DFT results

GaN(10-10) fully covered with Ga-NH2 and N-H groups (one NH2 per top Ga, one H per top N), Si atom (in C3H9Si; bonded to 3 C, and to N of the surface) of the adsorbed product of the step N-H* + SiMe3(NMe2) → N-SiMe3* + HNMe2, coverage 1.01 per nm² by r2SCAN+rVV10 (remark: the product may have lower forms) → distance from Si to its nearest bonded C neighbour 1.87 Å, longest Si–C bond length 1.89 Å, interatomic distance of the Si-N bond (adsorbate to substrate) 1.74 Å, Δz above the uppermost heavy atom of the adsorbate-free surface 1.6 Å
hydroxylated α-cristobalite SiO2(101) (single silanols, 4.9 OH/nm²), Si atom (in C3H9O3Si; bonded to 3 C, and to O of the surface) of the adsorbed product of the step O-SiMe3* + O3 → O-SiMe2(CH2-OOOH)* (earlier: SiMe3(NMe2) binds at O-H and loses NMe2 as HNMe2), coverage 0.61 per nm² by r2SCAN+rVV10 (remark: the product may have lower forms) → distance from Si to its nearest bonded C neighbour 1.85 Å, longest Si–C bond length 1.89 Å, interatomic distance of the Si-O bond (adsorbate to substrate) 1.65 Å, Δz above the uppermost heavy atom of the adsorbate-free surface 1.2 Å